Simulation summary

Q: What does DFT (r2SCAN) give for Ag substituting for Li in Li3LaNb4O12 (Im-3) (1 in 6)?
A: The density of states within about 0.4 eV of the Fermi level is 0.200 states/eV per atom.

Q: What does DFT (LDA) give for the neutral point defect V<sub>Cl</sub> (5-fold site) in Ag1 Cl3 Cs1 (I4/mmm, #139) (calculated in a cell of 40 atoms)?
A: The density of states within about 0.4 eV of the Fermi level is 0.239 states/eV per atom.

Q: What does DFT (r2SCAN) give for the point defect C<sub>N</sub> in Ge1 N2 Ti3 (P6<sub>3</sub>/mmc, #194) (1 out of 16)?
A: The density of states within about 0.4 eV of the Fermi level is 0.444 states/eV per atom.

Task: estimate the DFT (r2SCAN) result for Ta3W2Mo (Cmmm).
Answer: density of states within about 0.4 eV of the Fermi level 0.747 states/eV per atom

Q: What does r²SCAN+D3(BJ) give for the point defect As<sub>Se</sub> (site 2 of 2) in niobium diselenide (NbSe<sub>2</sub>) (Cm, #8) (1 out of 24) (remark: doubtful: the cells may differ in a second way, such as a distortion that only some of them made, so their differences needn't come from the stated change)?
A: The density of states within about 0.4 eV of the Fermi level is 0.625 states/eV per atom.

Q: What does DFT (PBEsol) give for Co substituting for Pt (site 4 of 4) in V2Pt9Au (P4/mmm) (1 in 18)?
A: The density of states within about 0.4 eV of the Fermi level is 0.997 states/eV per atom, the spin polarisation near the Fermi level is -2.63 % and the largest spin moment on one atom is 1.429 μB.

Q: What does r²SCAN+SOC give for the point defect Au<sub>Mo</sub> in molybdenum diphosphide (MoP<sub>2</sub>) (Cmc2<sub>1</sub>, #36) (1 out of 12)?
A: The density of states within about 0.4 eV of the Fermi level is 0.209 states/eV per atom.

Q: What does r²SCAN+rVV10 give for the neutral point defect V<sub>Se</sub> (next to 1 Mo and 2 Re) in Mo3 Re1 S4 Se4 (Pmm2, #25) (calculated in a cell of 24 atoms) (remark: doubtful: the average over energy may be far from the value at the Fermi level itself, and can even change the other way)?
A: The density of states within about 0.4 eV of the Fermi level is 0.154 states/eV per atom.